Cu2O(100) with 5.6 bridging OH/nm² (model of native copper oxide), reaction Mo(cht)(CO)3 → C10H7MoO3* + H* (by C-H scission; Mo(cht)(CO)3 = tricarbonyl(cycloheptatriene)molybdenum), 1.43 nm² cell / r2SCAN+rVV10 / d(H–O) of the new bond in the product: 1.00 Å / d(C–Cu) of the new bond in the product: 1.89 Å